Computed values

| crystal | symmetry | case | functional | remark | result |
|---|---|---|---|---|---|
| cleavage of the Zr–O bond of Zr(OSiH3)2(OH)–OSiH3, a molecular model of zirconium silicate, by H2O2 in aqueous solution with retention of the O–O linkage | - | 3 additional explicit waters, etchant concentration 1 mol/L, via initial coordination of the entering group to the metal | r2SCAN-D4/SMD//B3LYP-D4 | this method missed its lab check; the metal has fewer neighbors than in many solids, so may react far more easily than its film; the metal may hold too few waters; ωB97M-V's barriers on metals are below measured ones; forms with a further bridge, which can be much lower, were left out | Δ‡G at 25 °C (greatest increase from the reactants or any preceding local minimum) 27.8 kJ mol⁻¹; decadic logarithm of the Eyring–Polanyi rate per bond in s⁻¹ at 25 °C with etchant at 1 mol dm⁻³ 7.9 |
| monoclinic gallium oxide | - | O(i) center, total magnetic moment 1 μB for q = +1 and 0 μB for q = 0 | DD-r2SCAN | such values missed their lab check | vertical transition energy for radiative electron capture, initial charge state +1 1.58 eV; vertical absorption energy for exciting an electron from the defect at charge 0 to the conduction band 5.03 eV |
| splitting of surface-bound AlH(N(CH3)3) into surface-bound AlH and N(CH3)3 fragments on the Al-terminated (100) face of NiAl | - | - | optB88-vdW//rev-vdW-DF2 | this method puts whole depositions too far uphill | surface reaction energy ΔE, each adsorbate in its own cell -0.13 eV |
| the aqueous conversion of [Sn(C2H6O7P2)(OH)(H2O)]⁻ (seesaw, singlet, ligand bound by 2 phosphoryl O, protonated at alcohol O and phosphoryl O ×2) to [Sn(C2H6O7P2)(OH)]⁻ (trigonal pyramidal, singlet, ligand bound by 2 phosphoryl O, protonated at alcohol O and phosphoryl O ×2) | - | balanced by liquid water; ligand, in any protonation state: 1-hydroxyethane-1,1-diphosphonate | ωB97M-V/SMD//B3LYP-D4 with 12 explicit outer waters and a learned potential's vibrations | not checked against measurements; unsure by about 10 kJ/mol | ΔG°(25 °C) 5.0 kJ mol⁻¹ |
| titanium-doped Hf0.25Zr0.75O2, antipolar orthorhombic phase (Pbca), dopant concentration 6.25% of cation sites | - | σ = 0, single SQS configuration, Zr23Hf7Ti2O64 | PBEsol | not checked against measurements | relative energy (polar Pca2_1 phase = 0) -9.6 meV per formula unit |
| rutile germanium dioxide | - | Al(Ge)–F(O) complex, lowest-energy structure taken separately for each charge | r2SCAN | not checked against measurements | lowest eigenvalue of the elastic dipole tensor in charge state 0 (positive for lattice expansion) -2.9 eV; intermediate principal elastic dipole component, charge 0 (sign convention: positive = expansive) -0.7 eV; maximum eigenvalue of the elastic dipole tensor P_ij for q = 0 (positive = expansive) 5.5 eV |
| clean InN(10-10) surface | - | neutral Ca atom on In's site, 1.61 nm² slab cell | HSE06-D3(BJ)//r2SCAN+rVV10 | r2SCAN+rVV10 missed its lab check; may include the trapping of the dopant's carrier | E_seg(6→surface), negative = favourable -1.99 eV; total-energy difference E_2nd layer − E_6th layer -0.51 eV; segregation energy from the sixth atomic layer to the third atomic layer, negative if favourable -0.71 eV; ΔE(6→4), negative when favorable -0.51 eV |
| Sb on Zr's site in amorphous ZrB2 | - | mean over sites | r2SCAN | not checked against measurements; a learned potential made the glass | energy of substitution with Sb and Zr chemical potentials taken from the bulk elements 4.11 eV |
| an N dangling bond (backed by three Ga) with added F near the interface of Si3N4 on the polar faces of Al0.25Ga0.75N | - | 1.0 Å into the Al0.25Ga0.75N from interface 2, the N face, (000-1), of Al0.25Ga0.75N against Si3N4 | HISS | one site in one model; the site was built around H, so may be tight; a lower structure may be missing; the passivant doesn't stay bonded at the defect; the defect moves or rebonds away from this site; its depth differs with its charge; not checked against measurements | energy change upon passivation, with atoms supplied by or released as F2 molecules and the Fermi energy at the center of the Al0.25Ga0.75N bandgap (negative when exothermic) -1.78 eV; passivation reaction energy (negative if exothermic) from HF, releasing 1/2 H2, Fermi level at mid-gap of Al0.25Ga0.75N 1.26 eV |
| TaC (tantalum carbide) | Fm-3m, #225 | sheared along [11-2] on (111), cell otherwise free to relax | PBEsol | past the first instability in r2SCAN | shear stress based on instantaneous area at a shear strain γ of 14% 33.4 GPa; shear stress based on instantaneous area at a shear strain γ of 17.5% 39.5 GPa; shear stress based on instantaneous area at a shear strain γ of 21% 44.1 GPa; shear stress based on instantaneous area at a shear strain γ of 24.5% 47.0 GPa; shear stress based on instantaneous area at a shear strain γ of 28% 49.7 GPa; shear stress based on instantaneous area at a shear strain γ of 31.5% 52.3 GPa |
| CH2 adsorbed on Si-terminated PtSi(011) (axes b < a < c) with 15.8 Si per nm² adsorbed beforehand | - | simulation cell of 1.58 nm² in the surface plane | rev-vdW-DF2 | this method missed its lab check on clean surfaces; the search may have missed a lower arrangement of the layer | ΔE_f [CH4(g)/H2(g) reference] 0.30 eV |
| amorphous In-Ga-Zn-O (In:Ga:Zn = 4:1:1) | - | O atom (bonded to 1 In, 1 Ga and 1 Zn; to 2 In, 1 Ga and 1 Zn without the defect; 2.66 Å from the defect) at an O vacancy holding one H (charge -1; as H on metal; the missing O was bonded to 3 In; nearest metals In at 1.4 Å, In at 2.2 Å, In at 2.6 Å, In at 3.6 Å and Ga at 3.8 Å) | LAK on r2SCAN geometries | such values missed their lab check; a learned potential made the glass; metals trap two of the electrons, and in HSE06 such forms are almost never as stable as charge +1; includes a lasting rearrangement of the glass | nuclear quadrupole coupling constant C_Q of ¹⁷O 4.71 MHz |
| CH2CHCH/RhSi(011) (MnP-type, b < a < c setting, Si-terminated) with 10.1 Si/nm² preadsorbed | - | simulation cell of 1.58 nm² in the surface plane | r2SCAN+rVV10//rev-vdW-DF2 | the same calculation in rev-vdW-DF2 missed its lab check on clean surfaces; the search may have missed a lower arrangement of the layer | ΔE_f [CH4(g)/H2(g) reference] 2.26 eV; adsorption energy penalty vs. the clean surface (positive = weaker binding) -0.54 eV |
| interstitial O near the a-Al2O3/a-InGaZnO4 interface | - | site 3.0 Å into a-InGaZnO4 as measured from interface 2, bonding partners 1 In + 1 O + 1 Zn and 1 Al + 2 In + 1 Zn in charge states 0 and -2, respectively | TASK | one site in one model; shallow levels aren't counted; includes a wider rearrangement of the stack; its depth differs with its charge | stable charge state at the VBM of amorphous InGaZnO4 0.00 e; defect charge state with the Fermi level at the conduction band edge of amorphous InGaZnO4 -2 e |
| AlH3(N(CH3)3) adsorbed on Al-terminated RuAl(100) precovered with 13.0 F per nm² | - | 1.07 nm² cell | rev-vdW-DF2 | the layer rearranges into a higher form than its reference, and a lower one may exist; an adsorbed state may be short-lived | total net Bader charge summed over the adsorbate atoms 0.41 e; change in surface work function after adsorption -2.96 eV; upper end of the adsorbate's harmonic vibrational spectrum 3056 cm-1 |
| amorphous In-Ga-Zn oxide (In:Ga:Zn = 1:3:6) | - | O atom (bonded to 1 Ga and 2 Zn at 1.82 to 1.97 Å), defect-free, quenched sample 8 | r2SCAN with semicore states | such values missed their lab check; a learned potential made the glass | nuclear quadrupole coupling constant C_Q of ¹⁷O 5.15 MHz |
| GaN | P63mc | F on N's site at the threading mixed (a+c) dislocation, Burgers vector 1/3⟨11-23⟩, line along [0001], glide plane (1-100), lowest core structure found, one defect per 10.4 Å of line | r2SCAN | not checked against measurements | core-site defect level (+2/0) above bulk E_v 1.28 eV; bulk defect level (+2/0) above E_v 2.10 eV |
| NiSi(010) (clean surface, Pnma indexing, b = shortest axis) | - | surface Si atom (bonded to 4 Ni and Si, and to C of the adsorbate; 0.2 Å above the adsorbate-free surface's top heavy atom) beside intact adsorbed HCHO, adsorbed at a surface density of 0.89 × 10¹⁴ per cm² | r2SCAN on r2SCAN+rVV10 geometries | the thin slab distorts; the surface is metastable, as it has a lower form | ground-state q_Bader(Si) 0.85 e; Bader charge on Si in the core-hole state, including the charge of the hole -0.11 e |
| reaction H2* + O* → OH* + H* on Si-terminated Mo3Si(110) precovered with 14.8 Si per nm² | - | simulation cell of 1.35 nm² in the surface plane | r2SCAN+rVV10//rev-vdW-DF2 | not checked against measurements; the surface itself rearranges; the layer has a lower arrangement that the search missed | surface reaction energy ΔE, each adsorbate in its own cell 0.62 eV |
| 4H-silicon carbide | - | Mg(Si)–V(Si) complex, both defects at cubic (k) sites of the Si sublattice, net magnetic moment 0 μB at q = 0 and 1 μB at q = -1, not the lowest-energy form but a metastable one at q = 0 | HISS | the same atoms are lower as another defect; may be a broken-symmetry spin state; such values missed their lab check | E_rel (q = 0, from the q = -1 geometry) 0.43 eV; S_HR in charge state 0, from the geometry of charge state -1 7.0; effective mode energy in charge state 0, one-dimensional 0/-1 configuration coordinate 55 meV; E_rel (q = -1, from the q = 0 geometry) 0.51 eV; S_HR in charge state -1, from the geometry of charge state 0 7.6; effective mode energy in charge state -1, one-dimensional 0/-1 configuration coordinate 61 meV |
| third transition state in the aqueous oxidation of the Si-C bond of Si(OH)F2-CH2SiH3 (a cluster model of SiC or SiCO) by H2O2 with F⁻ | - | 3 further explicit waters, etchant at 1 mol/L, its parts already together, multistep oxidation; at this point: C-O forms, Si-C breaks, O-O breaks and H transfer | ωB97M-V/SMD//B3LYP-D4 | probably too high, as this functional overestimates saddles with a long O-O bond | bond order (Wiberg) of the Si–C linkage to the departing fragment 0.51; intrinsic atomic orbital (IAO) charge on the Si center 1.87 e; leaving C atom charge (IAO) -1.02 e |
| AlOF in the amorphous phase | - | ligand transfer F* + Zn(CH3)2 → CH3* + ZnF(CH3), which hands CH3 to a top Al atom (originally bonded to 4 F and 2 O), lateral cell area of 1.39 nm² | rev-vdW-DF2//r2SCAN+rVV10 | r2SCAN+rVV10 missed its lab check on barriers; a higher saddle may lie on the way; a lower path may exist; one site of one small amorphous model; the barrier may be largely the molecule's release from another site; the starting site has a lower form | E_a from the adsorbed state 1.13 eV; transition state energy with respect to the separated reactants 0.73 eV; reverse barrier from the adsorbed products 0.82 eV |
| hydroxylated monoclinic HfO2(001), with 7.6 bridging OH per nm² | - | Cl atom (in ClHf; bonded to Hf) of the adsorbed product of the step O-H* + (O)2HfCl2* → (O)3HfCl* + HCl (earlier: HfCl4 binds at O-H and loses Cl as HCl, then the grafted group loses Cl as HCl to another O-H), coverage 0.95 per nm² | r2SCAN on r2SCAN+rVV10 geometries | the product may have lower forms | ground-state q_Bader(Cl) -0.67 e; Bader charge on Cl in the core-hole state, including the charge of the hole 0.10 e; gain in QTAIM electron population of the adsorbate due to the core hole (exaggerates the charge transfer) 0.27 |
| gas-phase dissociative ionization e⁻ + Co(tBu-dad)2 → Co(tBu-dad) + tBu-dad⁺ + 2 e⁻ | - | tBu-dad: 1,4-di-tert-butyl-1,4-diazabutadiene | ωB97M-V//ωB97X-D3(BJ) | not checked against measurements; spin-contaminated; a ground state's spin is unsure | reaction threshold energy from thermochemistry at 0 K 11.75 eV |
| ZrSiO4 (zirconium silicate) | I4_1/amd, #141 | V(Si) center, total magnetic moment 1 μB for q = -1 and 0 μB for q = -2, metastable configuration at q = -1 | r2SCAN | one charge is never the lowest (negative U); such values missed their lab check | E_rel (q = -1, from the q = -2 geometry) 1.38 eV; S_HR in charge state -1, from the geometry of charge state -2 44; effective mode energy in charge state -1, one-dimensional -1/-2 configuration coordinate 27 meV; E_rel (q = -2, from the q = -1 geometry) 1.64 eV; S_HR in charge state -2, from the geometry of charge state -1 41; effective mode energy in charge state -2, one-dimensional -1/-2 configuration coordinate 35 meV |
| gaseous Ru(CO)2(PMe3) | - | name: dicarbonyl(trimethylphosphine)ruthenium | binary-encounter-Bethe (BEB) theory on G0W0 levels//ωB97X-D3(BJ) | not checked against measurements | total ionisation cross section σ_ion for 50 eV electrons 26.5 Å²; total ionisation cross section σ_ion for 70 eV electrons 27.8 Å²; total ionisation cross section σ_ion for 100 eV electrons 27.0 Å²; total ionisation cross section σ_ion for 200 eV electrons 21.6 Å²; total ionisation cross section σ_ion for 500 eV electrons 12.7 Å²; total ionisation cross section σ_ion for 1000 eV electrons 7.75 Å² |
| NbN (niobium nitride) | Fm-3m, #225 | sheared along [001] on (110), cell otherwise free to relax | r2SCAN | in r2SCAN the structure is unstable, or nearly so, even before it's strained; past the peak, where the crystal may have given way | interatomic distance of the most elongated Nb-N neighbor pair at 49% applied shear strain 2.428 angstrom |
| Mo/o-ZrO2/Mo stack in short circuit ((001)-oriented Pca2_1 film, (110)-oriented metal) | - | 8 cation planes thick, bcc Mo strained to fit the film, abrupt single-domain model, polarization counted from cubic fluorite, with 1/2 N added for each outermost cation at its top interface, polarized away from the top interface | RPBE on r2SCAN+rVV10 geometries | not checked against measurements | through-thickness electric field in the film (positive along P, negative against it) -0.3 MV/cm |
| amorphous Ga-Zn oxide (Ga:Zn = 1:2) | - | O atom (bonded to 1 Ga and 3 Zn; 3.25 Å from the defect) at interstitial H (charge +1; as a hydroxyl; nearest metals Zn at 2.3 Å, Zn at 2.5 Å, Ga at 2.6 Å, Zn at 2.8 Å and Ga at 2.9 Å) | LAK on r2SCAN geometries | such values missed their lab check; a learned potential made the glass; includes a lasting rearrangement of the glass | nuclear quadrupole coupling constant C_Q of ¹⁷O 2.40 MHz |
| gas-phase dissociative electron attachment e⁻ + La(NHMe)3 → La(NHMe)2 + NHMe⁻ | - | - | B2GP-PLYP-D3(BJ)//ωB97X-D3(BJ) | not checked against measurements | reaction threshold energy from thermochemistry at 0 K 3.31 eV |
| clean (111) surface of aluminum | - | intact adsorbed N2H4, adsorbed at a surface density of 0.91 × 10¹⁴ per cm² | r2SCAN on r2SCAN+rVV10 geometries | - | surface work function in the presence of the adsorbate 3.71 eV |
| reaction Ru(Me-amd)2(CO)2* → Ru(Me-amd)(CO)2* + Me-amd* on Ru(10-15) precovered with 17.7 Si per nm² | - | 1.69 nm² cell, Me-amd: N,N'-dimethylacetamidinate | RPBE//rev-vdW-DF2 | the surface itself rearranges; the layer is metastable; DFT didn't follow the whole path | forward barrier E_a,fwd, referenced to the adsorbed reactant 0.48 eV; energy of the activated complex relative to the reactant in the gas phase 0.35 eV |